DFT results

Task: estimate the r2SCAN on HSE06 geometries result for a Ni-on-Hf substitution (Ni_Hf) in baddeleyite-type HfO₂ (charge +2, spin 1, about C1 symmetry) (remark: a lower, rearranged state exists).
Answer: N↑ − N↓ summed over all Hf atoms -0.06 electrons, N↑ − N↓ summed over all Ni atoms -0.01 electrons and N↑ − N↓ summed over all O atoms 2.07 electrons